DFT results

Compound & Symmetry & System & Functional & Remark & Energy of substitution [eV] \\
\hline
LiFeP & P4/nmm & Cu substituting for Fe, 1 in 8 & vdW-DF & doubtful: it includes the strain energy of another functional's geometry & 0.74 \\